{"compound": "YAg2In", "space_group": "#225", "method": "GGA-PBEsol", "density of states within about 0.4 eV of the Fermi level [states/eV per atom]": 0.362}
{"compound": "IrRhPt10", "space_group": "#139", "method": "GGA-PBEsol", "density of states within about 0.4 eV of the Fermi level [states/eV per atom]": 1.462, "shear modulus (Hill average) [GPa]": 88.26, "Young's modulus (Hill average) [GPa]": 240.8, "highest zone-centre vibration of the computed cell [cm⁻¹]": 210.2, "energy of mixing from RhPt5 and IrPt5 in the P4/mmm structure [meV/atom]": -2.654, "Poisson's ratio (Hill average)": 0.364}
{"compound": "Rh3MgIn2", "space_group": "P-3m1", "method": "LDA", "density of states within about 0.4 eV of the Fermi level [states/eV per atom]": 0.254, "highest zone-centre vibration of the computed cell [cm⁻¹]": 285.8, "energy of mixing from RhIn and RhMg in the Pm-3m structure [meV/atom]": -109.3}
{"compound": "ordered PtSi0.5Ge1.5", "space_group": "#224", "method": "rMS-RPBEl", "density of states within about 0.4 eV of the Fermi level [states/eV per atom]": 0.361, "energy of mixing from PtSi2 and PtGe2 in the Fm-3m structure [meV/atom]": 22.51}
{"compound": "PtZn5", "space_group": "#10", "method": "rev-vdW-DF2", "density of states within about 0.4 eV of the Fermi level [states/eV per atom]": 0.254}
{"compound": "InGaAl2N3As", "space_group": "#6", "method": "LAK", "density of states within about 0.4 eV of the Fermi level [states/eV per atom]": 0.072}
{"compound": "Pb2GeSiTe8", "space_group": "#12", "method": "r²SCAN", "density of states within about 0.4 eV of the Fermi level [states/eV per atom]": 0.319}
{"compound": "Hf2Co", "space_group": "#140", "method": "HSE06", "density of states within about 0.4 eV of the Fermi level [states/eV per atom]": 0.654, "highest zone-centre vibration of the computed cell [cm⁻¹]": 248.2}
{"compound": "Ni2Cu", "space_group": "#164", "method": "HSE06", "density of states within about 0.4 eV of the Fermi level [states/eV per atom]": 0.504, "spin polarisation near the Fermi level [%]": -51.41, "largest spin moment on one atom [μB]": 0.919}
{"compound": "Ti10CdIn", "space_group": "#12", "system": "-3% [100] uniaxial strain", "method": "HSE12", "density of states within about 0.4 eV of the Fermi level [states/eV per atom]": 0.636}
{"compound": "TiNi2", "space_group": "#227", "method": "r²SCAN", "density of states within about 0.4 eV of the Fermi level [states/eV per atom]": 1.249, "highest zone-centre vibration of the computed cell [cm⁻¹]": 412.3}
{"compound": "La3Y3In3Mg2Al", "space_group": "Imm2", "method": "TM", "density of states within about 0.4 eV of the Fermi level [states/eV per atom]": 0.667}
{"compound": "Sc6AlGaSi4", "space_group": "C2/m", "system": "+0.8% biaxial strain in the (001) plane", "method": "vdW-DF2", "density of states within about 0.4 eV of the Fermi level [states/eV per atom]": 0.621, "energy relative to the unstrained cell [meV/atom]": 1.395, "mean in-plane stress, positive in tension [GPa]": 1.565}
{"compound": "Pd2Ni4ZnCd5", "space_group": "#139", "system": "pressurized to 1.5 GPa", "method": "HSE06", "density of states within about 0.4 eV of the Fermi level [states/eV per atom]": 0.276}
{"compound": "Ni8AgAu", "space_group": "#10", "method": "HSEsol", "remark": "doubtful: the cell isn't fully relaxed", "density of states within about 0.4 eV of the Fermi level [states/eV per atom]": 0.340, "spin polarisation near the Fermi level [%]": -40.76, "largest spin moment on one atom [μB]": 0.968, "energy of mixing from Ni4Ag and Ni4Au in the R-3m structure [meV/atom]": -10.28}
{"compound": "Ir2SbAsTe2", "space_group": "#6", "method": "mBEEF", "density of states within about 0.4 eV of the Fermi level [states/eV per atom]": 0.074}
{"compound": "ordered Hf0.25Zr0.75Ag2", "space_group": "#71", "system": "same cell size and shape as HfZr3Pd8", "method": "HSE06", "density of states within about 0.4 eV of the Fermi level [states/eV per atom]": 0.324}
{"compound": "Sr4Sc4In3Ga", "space_group": "I4mm", "system": "+2% uniaxial strain along [110]", "method": "optB88-vdW", "density of states within about 0.4 eV of the Fermi level [states/eV per atom]": 0.730}
{"compound": "HfW4Se10", "space_group": "P-3m1", "method": "HSE06", "density of states within about 0.4 eV of the Fermi level [states/eV per atom]": 0.329}
{"compound": "TiS", "space_group": "Cmcm", "method": "HSE06", "density of states within about 0.4 eV of the Fermi level [states/eV per atom]": 0.358, "highest zone-centre vibration of the computed cell [cm⁻¹]": 403.9}
{"compound": "TiCrN2", "space_group": "#123", "method": "GGA-PBEsol", "density of states within about 0.4 eV of the Fermi level [states/eV per atom]": 0.481, "spin polarisation near the Fermi level [%]": 21.04, "highest zone-centre vibration of the computed cell [cm⁻¹]": 560.7, "largest spin moment on one atom [μB]": 2.015}
{"compound": "Ta2Se", "space_group": "#129", "method": "optB88-vdW", "density of states within about 0.4 eV of the Fermi level [states/eV per atom]": 0.550}
{"compound": "Co2ZrGe2", "space_group": "I4/mmm", "method": "LDA (VWN)", "density of states within about 0.4 eV of the Fermi level [states/eV per atom]": 0.738}
{"compound": "BaZn2Bi2", "space_group": "#69", "method": "OFR2", "density of states within about 0.4 eV of the Fermi level [states/eV per atom]": 0.275}